- trigonal BiTeF (space group P3m1): r²SCAN, static, by perturbation theory static powder d_eff 94.98 pm/V, max. static d_eff (all polarizations parallel) 166.16 pm/V
- tetragonal Sc2Ba3O5Cl2 (space group I4/mmm): r²SCAN+rVV10 formation energy per atom -3.45 eV per atom